First-principles data

Calculations on Ga5RhU (P4/mmm) with PBEsol+SOC yield an electronic density of states near the Fermi level (within about 0.2 eV) of 0.792 states/eV per atom. With rMS-RPBEl, we obtain for C2Cr2MoW (Pm) an electronic density of states near the Fermi level (within about 0.2 eV) of 0.720 states/eV per atom. Calculations on Ga2GeN (P63/mmc) with LDA (VWN) yield an electronic density of states near the Fermi level (within about 0.2 eV) of 0.357 states/eV per atom. Calculations on Ni5Pt4 (C2/m) (spins alternating (010) planes) with GGA-PBEsol (remark: doubtful: the run may have ended in a false, metastable or unconverged electronic or spin state) yield a density ρ of 15.78 g/cc and an average nearest-neighbour interatomic distance of 2.568 angstrom. Calculations on C4H7I2NS2 (Cc) (at 2.5 GPa) with mBJ (remark: doubtful) yield an effective mass of electrons of 9.33 m_e. Calculations on Ba2CuPt3Sn4 (P-4m2) (+3% uniaxial strain along [001]) with PET-OMAD-S (machine-learned potential) yield a ΔE vs. the undeformed cell of 3.614 meV/atom and a uniaxial stress (+ tensile, − compressive) of 1.679 GPa. Calculations on W3BC3 (Imm2) with optB88-vdW yield an electronic density of states near the Fermi level (within about 0.2 eV) of 0.507 states/eV per atom. With r²SCAN, we obtain for Mg2BeCd3Se6 (P3m1) an atomic volume of 26.1 A^3/atom.